Relaxed structures from a DFT study of Sn on Ga's site near the interface of amorphous Al2O3 on amorphous InGaZnO4

They can include metastable forms and reference structures, such as a clean host or a free molecule. Learned potentials proposed many of the starting structures, and made any amorphous part.

A periodic cell (Al52Ga19In20O158SnZn20, charge +1), relaxed in HSE06:
270
Lattice="11 0 0 0 11 0 0 0 25.6374" pbc="T T T"
Ga 8.265 3.704 0.068
O 7.638 9.385 0.189
O 0.321 10.026 0.295
In 2.635 3.981 0.458
Zn 3.434 0.601 0.644
O 5.766 7.242 0.614
Zn 6.549 10.817 0.664
O 5.517 3.229 1.007
O 9.435 4.89 1.044
Ga 5.68 5.351 1.019
In 3.678 7.608 1.036
O 1.505 7.798 1.102
In 9.453 9.115 1.143
O 3.845 5.487 1.223
In 0.162 6.188 1.185
Zn 10.818 3.15 1.462
O 10.927 1.208 1.595
O 2.912 2.217 1.606
O 3.445 9.858 1.574
O 8.194 2.797 1.793
Zn 1.563 9.662 1.828
O 0.994 4.472 2.217
O 5.842 0.343 2.314
Sn 6.351 2.244 2.448
O 9.732 7.422 2.493
Zn 8.541 5.592 2.733
O 8.868 10.42 2.731
O 6.495 5.475 2.767
Ga 10.431 0.312 3.102
O 4.457 7.745 3.068
Ga 3.047 2.06 3.412
O 0.496 9.742 3.458
In 4.404 9.921 3.488
O 1.196 6.726 3.648
Zn 9.022 2.808 3.668
O 4.832 2.674 3.796
Ga 10.827 7.927 3.925
Zn 5.101 4.701 4.03
Ga 1.456 4.859 3.971
O 3.005 0.363 4.079
O 7.345 1.944 4.134
O 9.319 4.586 4.224
Zn 3.008 7.145 4.241
In 6.149 7.375 4.325
O 10.271 1.518 4.446
O 1.879 3.009 4.425
O 6.177 9.433 4.41
In 7.641 10.85 4.521
O 3.314 5.218 4.554
Zn 1.708 10.176 4.997
O 7.969 6.994 5.144
O 3.104 8.85 5.129
O 6.254 4.18 5.545
Ga 5.812 2.352 5.552
Zn 0.247 2.763 5.67
O 10.747 8.065 5.71
O 0.89 4.839 5.833
In 8.306 5.064 5.945
O 8.996 10.165 5.907
O 6.607 0.82 6.147
O 5.156 6.815 6.125
In 2.84 3.978 6.313
O 4.185 2.275 6.534
Zn 0.377 6.478 6.676
In 8.822 8.23 6.741
O 1.048 10.672 6.769
In 3.994 8.271 6.954
Zn 2.834 0.861 7.102
O 9.796 2.505 7.137
In 10.013 0.405 7.192
O 1.55 2.494 7.2
Zn 5.684 5.354 7.396
O 9.518 6.253 7.382
O 4.242 10.335 7.391
O 1.893 7.574 7.581
O 7.511 4.448 7.78
O 7.107 8.792 7.897
Ga 0.98 9.167 7.863
In 6.435 10.803 7.895
O 4.009 4.46 7.966
Ga 4.388 2.698 8.525
O 10.253 8.914 8.47
O 8.416 0.395 8.572
In 8.083 2.577 8.553
O 6.07 1.931 8.681
In 0.278 3.045 8.784
Zn 8.626 5.531 9.011
O 3.335 1.156 9.097
O 4.271 8.265 9.083
O 10.922 0.987 9.319
O 5.955 6.033 9.313
Ga 3.905 10.152 9.271
O 2.016 9.693 9.364
Zn 2.3 7.508 9.575
O 9.498 3.83 9.65
In 6.346 8.066 9.68
Zn 1.645 0.497 10.001
O 1.651 3.906 10.034
O 5.648 10.43 9.967
Ga 10.032 7.963 10.085
O 8.377 7.073 10.221
O 4.498 3.393 10.383
Ga 4.722 5.248 10.397
O 0.506 6.941 10.407
In 9.361 0.255 10.541
Zn 6.002 1.45 10.602
O 7.941 1.795 10.724
O 3.221 6.357 10.796
Ga 2.84 2.999 11.188
O 9.76 9.374 11.297
O 2.09 1.391 11.615
In 1.211 5.34 11.636
In 9.167 3.107 11.711
O 3.423 9.32 11.833
Zn 7.527 6.367 11.986
Ga 4.231 7.482 11.996
O 5.934 8.414 11.972
O 5.426 5.896 12.059
O 5.185 1.228 12.299
O 10.969 3.69 12.313
Zn 5.077 10.311 12.265
O 10.087 1.025 12.482
O 8.094 4.647 12.49
O 2.812 4.189 12.56
Ga 0.887 1.233 12.969
Ga 9.808 8.921 13.097
O 8.305 7.78 13.256
Ga 2.301 9.108 13.304
Zn 4.34 4.851 13.447
O 0.544 8.273 13.424
O 3.246 7.345 13.517
Ga 5.942 2.01 13.727
O 0.593 5.61 13.665
O 7.803 2.191 13.808
Ga 6.681 8.441 13.803
O 1.498 10.737 13.86
O 5.867 3.812 14.055
Al 0.045 4.001 14.112
Al 7.72 4.076 14.111
O 6.257 10.193 14.066
O 0.786 2.387 14.355
O 9.502 9.991 14.561
Al 0.639 6.99 14.658
In 9.286 1.093 14.809
O 9.405 3.838 14.876
O 7.429 5.584 15.086
O 3.069 9.228 15.102
O 5.716 7.603 15.237
O 4.099 5.685 15.348
Al 3.616 7.503 15.325
O 5.314 1.442 15.406
O 10.179 7.252 15.594
Al 1.887 10.428 15.61
Al 6.169 10.917 15.673
O 3.03 3.374 15.796
O 1.955 6.769 15.762
Al 5.79 5.693 15.853
O 0.651 4.245 16.032
Al 9.796 8.99 16.025
Al 1.357 2.497 16.077
Al 2.428 5.033 16.067
Al 8.629 6.495 16.057
O 7.807 0.307 16.233
O 2.181 0.972 16.301
O 8.161 8.255 16.347
Al 4.561 2.757 16.409
O 0.425 9.664 16.369
O 10.468 1.879 16.512
Al 9.764 3.582 16.692
O 5.699 4.105 16.808
O 5.509 9.745 16.797
Al 6.487 8.213 16.934
O 8.033 2.821 17.248
O 8.91 5.162 17.216
O 3.938 7.662 17.275
O 6.626 6.387 17.391
Al 7.252 4.344 17.628
O 2.687 10.146 17.706
Al 7.856 1.161 17.778
O 2.469 5.202 17.837
Al 4.155 9.309 17.828
O 4.223 1.914 17.907
O 1.493 2.574 18.042
Al 2.575 1.024 18.13
Al 0.948 9.568 18.081
Al 2.701 6.869 18.299
O 10.282 3.526 18.522
Al 10.841 1.79 18.622
O 1.335 7.924 18.555
O 10.168 9.085 18.578
O 6.44 0.536 18.655
Al 1.131 4.293 18.651
O 6.727 8.499 18.71
O 0.825 0.206 18.818
O 9.276 0.822 18.76
O 0.1 5.723 19
Al 7.194 6.796 19.147
O 7.447 4.725 19.347
Al 9.427 5.046 19.28
Al 10.673 7.435 19.307
Al 5.034 1.475 19.432
O 8.922 6.828 19.353
O 4.534 9.341 19.612
Al 9.453 10.306 19.639
Al 6.356 9.96 19.784
O 3.312 0.831 19.872
O 3.479 6.733 19.89
O 1.914 4.215 20.305
O 5.949 6.395 20.349
O 0.415 1.928 20.433
O 5.893 2.805 20.381
O 7.968 10.169 20.494
Al 0.926 0.208 20.703
Al 6.097 4.631 20.743
Al 4.836 7.765 20.697
O 1.99 9.738 20.825
O 5.544 0.328 20.899
Al 3.681 10.395 20.943
Al 2.95 5.477 20.999
O 0.061 7.483 21.035
O 9.669 4.745 21.055
O 10.399 10.387 21.073
Al 1.294 3.005 21.447
O 6.195 8.777 21.435
O 4.369 4.582 21.61
Al 6.504 1.671 21.67
Al 0.093 5.775 21.841
Al 1.624 8.171 21.766
O 3.628 8.308 21.954
O 8.175 2.196 22.133
O 1.877 6.33 22.083
Al 7.618 9.545 22.1
Al 8.712 3.935 22.294
O 7.106 4.751 22.276
O 2.687 2.404 22.401
O 0.956 0.459 22.516
O 0.54 4.045 22.593
Al 4.109 3.324 22.817
Al 10.591 10.232 22.847
O 3.793 10.896 22.752
O 7.078 0.061 23.049
O 5.515 2.239 23.044
O 9.082 9.045 22.957
Al 2.413 0.868 23.284
O 10.21 6.04 23.342
O 0.754 8.872 23.29
O 5.128 6.549 23.586
Al 4.181 7.981 23.582
Al 5.331 10.86 23.625
Al 8.375 1.308 23.705
Al 6.63 5.754 23.666
Al 9.431 7.497 23.81
O 9.194 3.748 24.015
O 9.879 0.458 24.119
O 7.703 7.121 24.107
Al 10.958 4.243 24.231
O 5.449 9.165 24.178
O 4.042 3.471 24.563
O 2.89 8.175 24.733
Al 5.606 2.547 24.943
O 2.025 0.742 24.953
O 7.413 2.039 25.003
Al 1.088 8.499 25.029
O 6.748 4.748 25.149
Al 6.625 8.156 25.067
O 5.136 0.739 25.177
O 0.239 2.721 25.224
O 1.123 5.168 25.227
O 10.306 7.767 25.336
Al 0.269 0.898 25.436

A periodic cell (Al52Ga19In20O158SnZn20, net moment 1 μB), relaxed in HSE06:
270
Lattice="11 0 0 0 11 0 0 0 25.6374" pbc="T T T"
O 0.315 10.073 0.107
Ga 8.362 3.708 0.225
O 7.613 9.49 0.189
In 2.624 3.944 0.512
Zn 6.992 0.262 0.649
Zn 3.637 0.372 0.601
O 5.689 7.229 0.649
O 9.039 5.263 1.046
O 5.797 3.262 1.089
Ga 5.696 5.353 1.059
In 3.539 7.548 1.071
O 1.334 7.753 1.075
In 9.435 9.091 1.056
O 3.836 5.425 1.233
In 0.005 6.079 1.192
O 9.097 2.604 1.545
Zn 10.989 2.683 1.509
O 3.276 9.746 1.593
O 3.315 2.092 1.74
Zn 1.388 9.806 1.784
O 5.646 0.126 2.147
O 1.029 4.268 2.105
O 0.762 1.026 2.306
O 8.876 10.607 2.446
Sn 5.36 2.033 2.505
O 9.613 7.494 2.481
O 6.37 5.532 2.845
Zn 8.43 5.751 2.903
O 4.275 7.65 3.079
Ga 10.381 0.242 3.277
Ga 2.285 1.702 3.282
Zn 8.731 2.802 3.443
O 1.009 6.571 3.526
O 0.385 9.624 3.49
In 4.21 9.787 3.502
O 7.05 1.909 3.599
Ga 1.364 4.751 3.925
Ga 10.727 7.865 3.912
O 4.479 2.711 4.088
Zn 5.008 4.681 4.071
O 2.878 0.252 4.204
O 9.241 4.464 4.223
Zn 2.823 7.033 4.227
In 7.412 10.889 4.174
In 6.029 7.319 4.299
O 1.57 2.925 4.417
O 6.032 9.387 4.37
O 9.947 1.453 4.574
O 3.178 5.141 4.56
O 7.911 6.874 4.998
O 2.939 8.707 5.137
Zn 1.563 10.026 5.085
O 8.789 10.038 5.505
Ga 5.624 2.385 5.591
O 6.208 4.155 5.552
Zn 0.032 2.989 5.702
O 10.657 8.038 5.699
O 0.835 4.894 5.848
O 6.607 0.904 5.942
In 8.248 4.975 5.958
O 5.066 6.801 6.12
In 2.753 3.972 6.365
In 9.755 0.529 6.56
In 8.672 8.196 6.567
O 4.098 2.265 6.678
Zn 0.293 6.506 6.746
O 0.815 10.705 6.754
In 3.858 8.237 6.955
Zn 2.675 0.903 7.131
O 9.7 2.607 7.103
O 1.443 2.52 7.212
O 4.137 10.352 7.298
Zn 5.627 5.375 7.407
O 9.402 6.286 7.376
O 1.715 7.677 7.646
In 6.345 10.806 7.663
O 7.418 4.446 7.809
O 7.047 8.802 7.78
O 3.966 4.483 7.99
Ga 0.812 9.293 7.971
O 8.402 0.409 8.179
In 8.049 2.561 8.525
Ga 4.378 2.708 8.585
O 6.054 1.877 8.665
O 10.113 9.047 8.669
In 0.22 3.019 8.847
Zn 8.554 5.512 9.021
O 3.311 1.141 9.148
O 4.184 8.309 9.051
Ga 3.871 10.209 9.196
O 5.9 6.11 9.297
O 1.962 9.756 9.396
O 10.945 1.095 9.607
Zn 2.248 7.598 9.607
In 6.297 8.139 9.624
O 9.403 3.787 9.666
O 5.687 10.363 9.797
O 1.669 3.902 10.026
In 9.341 10.912 10.002
Zn 1.653 0.507 10.182
O 8.315 7.055 10.243
Ga 9.973 7.903 10.172
O 4.507 3.44 10.388
Ga 4.69 5.297 10.387
O 0.482 6.94 10.437
Zn 6.119 1.216 10.552
O 8.064 1.483 10.622
O 3.206 6.428 10.803
Ga 2.86 3.025 11.197
O 9.746 9.37 11.339
In 1.231 5.353 11.607
In 9.161 2.857 11.712
O 2.172 1.433 11.755
O 3.382 9.372 11.881
Zn 7.527 6.271 11.973
Ga 4.224 7.528 12.008
O 5.888 8.488 11.996
O 5.434 5.936 12.05
O 10.916 3.741 12.192
O 5.261 1.218 12.255
O 8.115 4.526 12.435
Zn 5.007 10.331 12.419
O 2.841 4.258 12.532
O 10.14 1.163 12.841
Ga 0.961 1.319 13.113
Ga 9.792 8.917 13.126
O 8.301 7.737 13.245
Zn 4.354 4.899 13.447
Ga 2.281 9.133 13.354
O 3.26 7.369 13.543
O 0.552 8.277 13.456
Ga 5.951 2.045 13.698
O 0.642 5.592 13.704
O 7.797 2.21 13.842
Ga 6.693 8.442 13.775
Al 10.989 4.007 13.93
O 1.52 10.777 13.943
O 5.867 3.842 14.051
Al 7.755 4.07 14.095
O 6.273 10.195 14.091
O 0.997 2.641 14.37
O 9.49 9.932 14.607
Al 0.673 6.983 14.68
In 9.313 1.059 14.805
O 9.477 3.901 14.874
O 7.466 5.583 15.073
O 3.104 9.252 15.133
O 5.747 7.62 15.241
Al 3.655 7.528 15.34
O 5.328 1.458 15.38
O 4.137 5.715 15.366
O 10.22 7.241 15.625
Al 1.938 10.46 15.67
Al 6.205 10.948 15.679
Al 5.832 5.705 15.848
O 1.988 6.789 15.793
O 3.07 3.421 15.859
Al 1.386 2.556 16.124
Al 2.5 5.075 16.13
Al 8.662 6.49 16.057
Al 9.834 8.975 16.066
O 7.845 0.318 16.238
O 2.22 1.026 16.319
O 10.522 1.898 16.444
Al 4.609 2.782 16.395
O 0.71 4.282 16.426
O 8.199 8.239 16.378
O 0.461 9.686 16.391
Al 9.836 3.593 16.698
O 5.749 4.116 16.796
O 5.546 9.774 16.803
Al 6.515 8.227 16.931
O 8.079 2.834 17.241
O 8.93 5.163 17.227
O 3.974 7.703 17.295
O 6.643 6.404 17.388
Al 7.287 4.347 17.632
O 2.719 10.197 17.708
Al 7.926 1.181 17.769
Al 4.189 9.35 17.826
O 4.294 1.938 17.896
O 2.607 5.248 17.894
Al 2.643 1.074 18.142
O 1.532 2.548 18.134
Al 0.976 9.605 18.094
Al 2.744 6.92 18.327
Al 1.119 4.352 18.468
O 6.503 0.567 18.627
O 10.292 3.502 18.553
O 1.388 7.987 18.594
O 10.185 9.095 18.555
Al 10.903 1.812 18.729
O 6.749 8.521 18.71
O 9.336 0.84 18.772
O 0.098 5.78 18.84
O 0.849 0.194 18.904
Al 7.214 6.811 19.146
Al 9.463 5.066 19.228
O 7.463 4.771 19.344
Al 10.697 7.448 19.277
Al 5.121 1.541 19.42
O 8.943 6.852 19.372
O 4.558 9.386 19.613
Al 9.503 10.316 19.633
Al 6.401 10.003 19.752
O 3.375 0.903 19.866
O 3.464 6.803 19.941
O 1.844 4.306 20.277
O 5.939 2.866 20.384
O 5.956 6.439 20.351
O 8.014 10.17 20.482
O 0.456 1.893 20.552
Al 4.842 7.799 20.727
Al 0.969 0.204 20.782
O 5.617 0.405 20.849
Al 6.141 4.676 20.761
O 2.091 9.831 20.949
Al 3.797 10.498 20.909
O 9.789 4.715 20.957
Al 2.935 5.507 20.998
O 0.136 7.48 20.996
O 10.455 10.37 21.084
Al 1.331 3.081 21.419
O 6.168 8.846 21.447
O 4.359 4.615 21.598
Al 6.556 1.754 21.711
Al 0.076 5.783 21.825
Al 1.693 8.158 21.778
O 3.621 8.248 22.008
O 8.207 2.366 22.143
O 1.848 6.29 22.149
Al 7.585 9.619 22.092
O 7.172 4.881 22.279
O 2.725 2.442 22.389
Al 8.845 4.196 22.372
O 0.515 4.004 22.636
O 3.959 10.934 22.696
O 0.974 0.427 22.784
Al 10.495 10.072 22.809
Al 4.128 3.412 22.866
O 9.012 8.969 22.905
O 7.078 0.147 23.006
O 5.604 2.446 23.064
O 9.804 5.931 23.098
Al 2.602 0.873 23.23
O 0.732 8.805 23.251
O 5.027 6.448 23.609
Al 4.159 7.921 23.632
Al 8.505 1.552 23.705
Al 6.574 5.761 23.704
Al 5.418 10.835 23.7
Al 9.265 7.42 23.784
O 9.822 0.397 23.957
O 9.287 3.517 24.106
O 7.576 7.146 24.219
O 5.397 9.139 24.221
Al 0.065 3.852 24.294
O 4.024 3.466 24.633
O 2.831 8.093 24.746
Al 0.498 0.654 24.77
O 2.306 0.636 24.9
Al 5.719 2.684 24.948
Al 1.034 8.421 25
O 5.228 0.836 25.148
O 7.489 1.96 25.122
O 6.703 4.603 25.07
O 0.435 2.378 25.216
O 0.973 5.003 25.239
O 10.256 7.728 25.219
Al 6.574 8.236 25.203
